First-principles data

At the LAK on r²SCAN geometries level, an In atom (neighbours O at 2.08, 2.15, 2.17, 2.35 and 2.46 Å; nearest metal Ga at 2.96 Å; 2.09 Å from the defect) with the most spin in its sphere at an O vacancy (charge +1; the missing O was bonded to 2 In, 1 Ga and 1 Zn; nearest metals Ga at 2.1 Å, In at 2.1 Å, Zn at 2.6 Å, In at 2.6 Å and Zn at 3.5 Å) in low-density non-crystalline InGaZnO$_{4}$ (mass density 4.75 g/cm³) (remark: a learned potential made the glass; this form is never the stable one in HSE06) shows a s-orbital spin population in the atom's PAW sphere of 0.066 electrons, an on-site p spin magnetisation within the PAW radius of 0.036 electrons and a d-projected spin population within the atomic PAW sphere of 0.007 electrons.
According to ωB97M-V//ωB97X-D3(BJ), the gas-phase reaction HfCpCl3 + Si(OCH3)(OSiH3)3 → Hf(CH3O)CpCl2 + SiCl(OSiH3)3 (second reactant: a molecular model of a methoxy group; surface modeled: silica) (remark: another of the model's groups binds in the highest saddle, which may lie too low) has an Eckart-barrier tunneling enhancement factor at the highest saddle point at 100 °C of 0.72, an Eckart-barrier tunneling enhancement factor at the highest saddle point at 200 °C of 0.75, an Eckart-barrier tunneling enhancement factor at the highest saddle point at 300 °C of 0.78 and an Eckart-barrier tunneling enhancement factor at the highest saddle point at 400 °C of 0.80.
According to r²SCAN+rVV10, the reaction InCH3(g) + H* → InH(CH3)* (insertion in a surface bond) at a surface P atom on GaP(001)-2×2:H (one H per dimer, 1.18 nm² cell) (remark: not checked against measurements) has a pre-reaction adsorption energy, negative when bound of -0.70 eV and an overall reaction energy, from the separated reactants to the product of -1.32 eV.
At the transition-state theory on r²SCAN+rVV10 level, dicarbonyl(methylcyclopentadienyl)(nitrosyl)molybdenum adsorbed on clean platinum (111) surface (1.07 nm² periodic slab model) (remark: its electronic state is in doubt) shows an Arrhenius activation energy of molecular desorption at 250 °C of 3.22 eV, a log10 of the frequency factor for molecular desorption in s⁻¹ at 250 °C of 19.2, a decadic logarithm of the molecular desorption rate constant in s⁻¹ at 150 °C of -19.2, a decadic logarithm of the molecular desorption rate constant in s⁻¹ at 250 °C of -11.8, a decadic logarithm of the molecular desorption rate constant in s⁻¹ at 350 °C of -6.9 and a decadic logarithm of the molecular desorption rate constant in s⁻¹ at 450 °C of -3.3.